Computed values

MoAl4 (space group I4/m), (110) surface, 9.3 Å film
functional: DFT-PBEsol
workfunction: 4.1 eV

PtNi$_{3}$Si$_{4}$(001) surface (space group P2$_{1}$/m), 11.3 Å thick
functional: DFT (LDA)
workfunction: 4.6 eV

LiNi2Si, (110) film, about 10 Å thick, with Cd for the outermost Li
functional: DFT-r2SCAN
workfunction: 4.2 eV

LaOsGe$_{3}$(100) surface (space group I4mm), 4.4 Å thick
functional: DFT-PBEsol
workfunction: 4.2 eV